Simulation summary

orthorhombic InGa₃Al₂P₆ (#25)
functional: GGA-PBEsol
remark: doubtful
electron band mass: 0.31 mₑ

monoclinic Ca₂AgCuS₄ (#12)
functional: HSE
electron band mass: 0.27 mₑ

trigonal HfSi₄C₅ (#156)
functional: PBEsol+SOC
electron band mass: 2.85 mₑ

Ba3PCl3 (Pm-3m)
functional: TASK
electron band mass: 0.49 mₑ